Computed values

Calculations on RuCl₄ on O/Ru(0001) at an O precoverage of 9.8 atoms/nm² (1.02 nm² cell) with rev-vdW-DF2 yield a shortest Ru_ads–Ru_surf distance of 2.51 Å, a shortest Cl–Ru bond length between adsorbate and surface of 2.36 Å and a r$_{max}$(Ru–Cl), adsorbate-internal bonds of 2.43 Å.